First-principles data

| compound | space group | case | method | remark | electron work function [eV] | experiment |
|---|---|---|---|---|---|---|
| TiNbAl$_{4}$ | Amm2 | (010) slab, film 3.9 angstroms in thickness | DFT-PBE | - | 4.1 | - |
| CaF2-type NiSi$_{2}$ | - | (111) slab, film 18.7 angstroms in thickness | DFT-PBEsol | - | 4.6 | NiSi2 (Fm-3m): work function 5.03 eV |
| FeNiB$_{2}$ | Pmc2$_{1}$ | (010) slab, film 3.9 angstroms in thickness | DFT-PBE | doubtful | 5.2 | - |
| HfTaC$_{2}$ | R$\bar{3}$m | (10$\bar{1}$0) slab, film 5.6 angstroms in thickness | optB88-vdW | - | 4.5 | - |
| ordered In$_{0.5}$Ga$_{0.5}$O | - | 2D slab | HSEsol | doubtful: this k-mesh is coarse for a metal | 4.3 | - |
| TiAl$_{2}$ | Cmmm | (010) slab, film 6.0 angstroms in thickness | DFT-PBEsol | - | 4.3 | - |
| Pb | - | (0001) film, about 12 Å thick, with Na for the outermost Pb | DFT-PBE | - | 3.1 | - |
| HfZrVSe6 | P3m1 | sheet, 2 layers | PBE+D3(BJ) | doubtful | 5.5 | - |
| MnP-type ZrTe | - | (001) slab, film 7.0 angstroms in thickness | DFT-PBE | - | 3.8 | - |
| Fe2PBr | P4mm | sheet, 1 layer | rev-vdW-DF2 | doubtful | 4.7 | - |
| YScNb2Se12 | - | sheet | DFT-PBE | doubtful | 5.5 | - |
| AsNbS4 | Cm | sheet, 2 layers | r2SCAN+rVV10 | doubtful | 5.9 | - |
| CrSi2 | I4/mmm | (110) surface, 13.1 Å film | DFT-r2SCAN | doubtful | 4.2 | CrSi2 (P6222): work function 3.7 eV |
| Y$_{2}$BiO$_{2}$ | I4/mmm | (100) slab, film 3.9 angstroms in thickness | DFT-PBE | - | 4.6 | - |
| HfTe$_{2}$ | Fd$\bar{3}$m | (001) slab, film 8.4 angstroms in thickness | DFT-PBEsol | - | 5.0 | - |
| NbMoS4 | C2/m | sheet, 2 layers | DFT (LDA) | - | 6.3 | - |